## hydroxylated monoclinic HfO₂(001) surface (7.6 bridging OH/nm²), surface Hf atom (bonded to 6 O, and to F of the adsorbate; 1.1 Å below the adsorbate-free surface's top heavy atom) beside reacted MoF6 (split into F5MoO (with O from the slab, on Hf) and F (on Hf)), coverage 0.95 per nm²
r²SCAN+rVV10 results
remark: other products may be lower
Hf-O bond length (min): 2.00 Å
longest Hf–O bond length: 2.27 Å
Hf(surface)-F(adsorbate) bond distance: 2.09 Å